Computed values

compound; theory; remark; hole barrier [eV]
amorphous ZrO2 with a CoIn metal gate; r2SCAN with HSE06 band edges; "a learned potential made the glass; doubtful"; 3.89